Computed values

| Compound | Symmetry | System | Theory | Remark | Result |
|---|---|---|---|---|---|
| BaCdCO3F2 | P63/m | - | r2SCAN meta-GGA | - | volume 13.4 Å³ per atom |
| Mo3Se4Te2 | No. 164 | - | r²SCAN+rVV10 | - | theoretical band gap 0.00 eV |
| CsI2 | No. 12 | under +4.5% shear between [010] and [100] | DFT (PBEsol) | without LO-TO splitting | highest zone-center phonon 160 cm⁻¹ |
| GaAl2PN2 | No. 156 | - | DFT (PBEsol) | - | lowest optical phonon at the zone centre (negative if imaginary) 93.07 cm⁻¹ |
| lithium phosphate | No. 121 | - | r2SCAN meta-GGA | - | lowest optical phonon at the zone centre (negative if imaginary) 251.0 cm⁻¹ |
| hexagonal MnPtGa | - | - | DFT (PBEsol) | - | formation energy -0.41 eV per atom |
| In4AlPSb4 | No. 160 | - | HISS | doubtful | theoretical band gap 0.36 eV |
| ZrSiC2 | P63mc | - | EV93 | - | theoretical smallest direct gap 0.909 eV |